First-principles data

Task: estimate the r2SCAN+rVV10 result for Si2O3Br2 in Ccc2, orthorhombic.
Answer: magnetic moment 0.0 μB/atom